Computed values

Ru at the Σ13 (320)[001] symmetric tilt grain boundary in fcc Cu, substituting for Cu, 4.34 solute atoms per nm²
functional: LDA + Landauer transport
remark: the same calculation in r2SCAN missed its lab check on pure metals' clean boundaries; what a magnetic solute adds depends strongly on the functional; the functionals differ on the solute's moment; may not be converged; its magnetic state is unsure
specific resistance of one spin channel alone (spin up): 1.17 fΩ m²
specific resistance of one spin channel alone (spin down): 1.17 fΩ m²